Calculated properties

(011)-oriented Ni25RhPt5AuGe30BAs surface (No. 6) | PET-MAD | ΔE_ads of undissociated H2O (relaxed and computed with an ML potential) -0.34 eV
(001)-oriented Cu2Au9Be surface (No. 63) | PET-MAD | ΔE_ads of undissociated H2O (relaxed and computed with an ML potential) -0.27 eV
(10-1)-oriented NiAlO2 surface (No. 12) | PET-MAD | ΔE_ads of undissociated H2O (relaxed and computed with an ML potential) -0.68 eV